DFT results

palladium silicide in P6̄2m, C at a vacancy trap on the Pd sublattice, most favorable of the nonequivalent Pd sites, C surrounded by 2 Si and 2 Pd, counting the cost of creating the vacancy, C supplied by CH₄ with H₂ evolution, Pd chemical potential from its elemental phase; RPBE on rescaled r2SCAN geometries (remark: not checked against measurements); energy of solution ΔE_sol (ZPE not included): 5.07 eV; solution energy including r2SCAN zero-point energy: 4.51 eV